{"compound": "GaYSe3", "space_group": "No. 156", "system": "V_Y (q = 0), 35-atom cell", "method": "DFT-LDA", "remark": "doubtful: the moment doesn't fit the electron count, so bands are partly filled on this k-mesh", "computed gap between filled and empty levels [eV]": 0.000}
{"compound": "Al2GaN3", "space_group": "No. 156", "system": "V_Al (q = 0) (site 1 of 2), 24-atom cell", "method": "GGA-PBEsol", "mean outward shift of the defect site's first shell of neighbours [Å]": 0.227, "largest shift of a host atom [Å]": 0.234}
{"compound": "ZrHfBa2SO5", "space_group": "No. 74", "method": "GGA-PBE", "density [g/cm³]": 6.512, "mean distance to the nearest neighbour [Å]": 2.303, "lattice constant a [Å]": 8.421, "lattice constant b [Å]": 8.450, "lattice constant c [Å]": 9.409, "mean distance from O to its 2 nearest neighbours [Å]": 2.118}
{"compound": "galena (lead sulfide)", "system": "V_S (q = 0), 32-atom cell, S-rich", "method": "GGA-PBEsol", "formation energy [eV]": 2.06}